r²SCAN with HSE06 band edges gives a nitrogen substitutional on oxygen (NO) in baddeleyite (zirconium dioxide) (at the 4e position with 3 Zr and 1 O nearest neighbours, average bond length 2.21 Å, under the growth conditions giving the lowest formation energy, Δμ(N) = -1.03 eV, Δμ(O) = -4.17 eV vs. the elemental references) (remark: not checked against measurements) a formation energy at the VBM for charge state +3 of -2.54 eV, a formation energy at the VBM for charge state +2 of -1.13 eV, a formation energy at the VBM for charge state 0 of 2.36 eV, a formation energy at the VBM for charge state -1 of 4.41 eV and an E_form (EF at midgap) of 1.80 eV.
r²SCAN with HSE06 band edges + a hydrogenic model with r²SCAN's band mass predicts that a phosphorus substitutional on silicon (PSi) in hexagonal molybdenum disilicide (optimal growth conditions for doping, P at -0.27 eV and Si at -0.09 eV on a chemical-potential scale where the pure elements are 0) (remark: an unsure finite-size correction; not checked against measurements) has a formation energy at the VBM for charge state 0 of 1.38 eV.
r²SCAN+rVV10 with HSE06 band edges gives a gold substitutional on zinc (AuZn) in zinc blende ZnTe (at chemical potentials of 0 eV (Au) and 0 eV (Zn) with respect to the elemental reference phases) (remark: not checked against measurements) a formation energy at the VBM for charge state 0 of 2.06 eV, a formation energy at the VBM for charge state -1 of 2.37 eV and an E_form (EF at midgap) of 1.21 eV.
r²SCAN with HSE06 band edges gives La on Si's site in HfSiO4 (I41/amd) (in the growth that favours it most, with chemical potentials relative to the elements of -8.22 eV for La and -7.1 eV for Si) (remark: not converged with the cell's size; not checked against measurements) a formation energy at the VBM for charge state +2 of 4.41 eV, a formation energy at the VBM for charge state +1 of 5.11 eV, a formation energy at the VBM for charge state -1 of 9.27 eV and an E_form (EF at midgap) of 5.65 eV.
r²SCAN with HSE06 band edges predicts that Gd on C's site in 4H-SiC (P63mc) (on the 2a site with 4 Si neighbours at a mean 1.89 Å, in the growth that favours it most, with chemical potentials relative to the elements of -1.19 eV for Gd and 0 eV for C) (remark: not converged with the cell's size; the guest's 4f shell is frozen; not checked against measurements) has a formation energy at the VBM for charge state +2 of 7.60 eV, a formation energy at the VBM for charge state +1 of 9.67 eV, a formation energy at the VBM for charge state 0 of 12.25 eV, a formation energy at the VBM for charge state -1 of 14.87 eV and an E_form (EF at midgap) of 10.74 eV.
r²SCAN+rVV10 with HSE06 band edges gives lithium in an interstitial position (Li_i) in h-boron nitride (P6_3/mmc) (growth conditions chosen to minimise the dopant's formation energy, Li chemical potential -0.18 eV referenced to the element) (remark: a lower state may be missing; not checked against measurements) a formation energy at the VBM for charge state +1 of -2.65 eV and an E_form (EF at midgap) of 0.11 eV.
r²SCAN with HSE06 band edges gives a substitutional lanthanum atom (LaC) in carbon (Fd-3m) (optimal growth conditions for doping, La at -1.17 eV and C at 0.12 eV on a chemical-potential scale where the pure elements are 0) (remark: not converged with the cell's size; an unsure finite-size correction; not checked against measurements) a formation energy at the VBM for charge state +2 of 19.53 eV.
r²SCAN with HSE06 band edges gives aluminum in an interstitial position (Al_i) in zinc blende boron phosphide (growth conditions chosen to minimise the dopant's formation energy, Al chemical potential -0.79 eV referenced to the element) (remark: a lower state may be missing; an unsure finite-size correction; not checked against measurements) a formation energy at the VBM for charge state +3 of 4.99 eV, a formation energy at the VBM for charge state +2 of 5.75 eV and an E_form (EF at midgap) of 7.71 eV.